formula, system, method, remark, result
O vacancy with 2 N in place of 2 O beside it near the interface of Al2O3 on GaN(0001), 0.8 Å from the Ga-face GaN (0001) interface (interface 1) into the amorphous Al2O3, TASK, one site in one model; a metastable level in HSE06; the glass itself may hold the carrier; involves a charge at which two N have bonded as N2 or its anion; the defect moves or rebonds away from this site; includes a wider rearrangement of the stack; the same calculation in HSE06 missed its lab check, defect transition level (+3/+2) above EV of GaN 0.56 eV; defect transition level (+2/+1) above EV of GaN 0.49 eV
C substituting for N near the SiO2/GaN interfaces on both polar faces, "3.9 Å from the SiO2/Ga-face GaN(0001) interface (interface 1), on the GaN side", TASK, one site in one model; the same calculation in HSE06 missed its lab check, defect transition level (0/-1) above EV of GaN 0.42 eV
interstitial hydrogen close to the interface between Al2SiO5 and GaN(0001), "2.5 Å into the amorphous Al2SiO5 from interface 1, the Ga face, (0001), of GaN against Al2SiO5, bonded to 1 O at charge +1, bonded to 1 Al + 1 Si at charge -1", HSE, one site in one model; a metastable level; includes a wider rearrangement of the stack; this method missed its lab check, "defect transition level (0/-1) above EV of GaN 1.20 eV; trap depth below the GaN conduction band edge, 0/-1 transition 2.01 eV; thermodynamic transition level ε(0/-1) relative to the valence band maximum of amorphous Al2SiO5 2.02 eV; (0/-1) charge transition level below the CBM of amorphous Al2SiO5 3.69 eV"
complex of one nitrogen vacancy and 2 hydrogen atoms near the interface of Si3N4 on the polar surfaces of GaN, 1.4 Å from the N-face GaN (000-1) interface (interface 2) into the amorphous Si3N4, HSE, one site in one model; one charge is only metastable; the passivant doesn't stay bonded at the defect; this method missed its lab check, defect transition level (+3/+2) above EV of GaN 3.42 eV; defect transition level (+2/+1) above EV of GaN -0.04 eV
interstitial hydrogen close to the interface between HfO2 and GaN(0001), "5.1 Å from interface 2 toward the GaN bulk, N-polar GaN(000-1) in contact with HfO2, +1 charge state bonded to 1 N, -1 charge state bonded to 3 Ga", HISS, one site in one model; one charge is only metastable; the same calculation in HSE06 missed its lab check, defect transition level (+1/0) above EV of GaN 4.90 eV
a Ga vacancy near the interface of pseudomorphic Al0.25Ga0.75N on GaN(0001), "4.2 Å into the Al0.25Ga0.75N from interface 1, the Ga face, (0001), of GaN against Al0.25Ga0.75N", TASK, one site in one model; the same calculation in HSE06 missed its lab check, defect transition level (0/-1) above EV of GaN 0.88 eV; defect transition level (-1/-2) above EV of GaN 1.27 eV; defect transition level (-2/-3) above EV of GaN 1.68 eV